Simulation summary

MgNi2O4 (Cmcm), neutral Ni vacancy, 42-atom cell; r2SCAN; density of states within about 0.4 eV of the Fermi energy 0.222 states/eV per atom; total spin magnetic moment of the cell 8 Bohr magnetons; max. atomic spin moment m$_{s}$ 1.141 Bohr magnetons
HgSn3SbP (P21/m); PBEsol; density of states within about 0.4 eV of the Fermi energy 0.403 states/eV per atom
vanadium gallium carbide (V$_{4}$GaC$_{3}$) (P6$_{3}$/mmc), $\mathrm{S_{C}}$ (site 1 of 2), 5.56% S; v2-sregTM; density of states within about 0.4 eV of the Fermi energy 0.477 states/eV per atom
ordered Zr$_{0.2}$Ti$_{0.8}$ (C2/m); r2SCAN+SOC; density of states within about 0.4 eV of the Fermi energy 1.454 states/eV per atom
magnesium platinum aluminum germanide (Mg$_{3}$PtAl$_{3}$Ge$_{2}$) (P$\bar{6}$2m); LDA (remark: doubtful); density of states within about 0.4 eV of the Fermi energy 0.239 states/eV per atom
Ru$_{3}$Rh intermetallic (P6$_{3}$/mmc), $\mathrm{Pt_{Ru}}$, 1 in 18; vdW-DF2; density of states within about 0.4 eV of the Fermi energy 1.006 states/eV per atom
La$_{3}$ScNi$_{8}$ intermetallic (Cm), neutral $\mathrm{Vac_{Ni}}$ (site 1 of 4), 36-atom cell; HSE06; density of states within about 0.4 eV of the Fermi energy 0.446 states/eV per atom
ZrCo$_{2}$Zn intermetallic (Fm$\bar{3}$m); PBEsol; density of states within about 0.4 eV of the Fermi energy 0.516 states/eV per atom
Zr2Mo3Si4 (P21/c), neutral Mo-on-Zr antisite, 36-atom cell; HSE06; density of states within about 0.4 eV of the Fermi energy 0.460 states/eV per atom
ZrTa4Nb3N8 (P3m1); MN15-L (remark: doubtful); density of states within about 0.4 eV of the Fermi energy 0.224 states/eV per atom
Y$_{3}$Ir$_{2}$Pd intermetallic (Cmmm), neutral $\mathrm{Vac_{Ir}}$, 24-atom cell; r2SCAN+SOC; density of states within about 0.4 eV of the Fermi energy 0.466 states/eV per atom
UPtGa intermetallic (P$\bar{6}$2m), $\mathrm{Si_{Ga}}$, 11.1% Si; PBEsol; density of states within about 0.4 eV of the Fermi energy 1.806 states/eV per atom; spin polarization near the Fermi level 68.45 %; total spin magnetic moment of the cell 18.51 Bohr magnetons; max. atomic spin moment m$_{s}$ 1.825 Bohr magnetons
tin telluride (Sn$_{2}$Te$_{3}$) (R$\bar{3}$m), $\mathrm{Br_{Te}}$ (3-fold site), 1 in 21; r2SCAN; density of states within about 0.4 eV of the Fermi energy 0.453 states/eV per atom
Ag11CuSn3Sb (Pmm2); optB88-vdW; density of states within about 0.4 eV of the Fermi energy 0.263 states/eV per atom
titanium aluminum nitride (Ti$_{6}$Al$_{2}$N) (P$\bar{3}$m1), $\mathrm{Zn_{Al}}$, 1 in 6; LDA; density of states within about 0.4 eV of the Fermi energy 1.026 states/eV per atom
ZrIr$_{2}$Ni intermetallic (P4/mmm), $\mathrm{Hf_{Zr}}$, 12.5% Hf; PBEsol; density of states within about 0.4 eV of the Fermi energy 0.772 states/eV per atom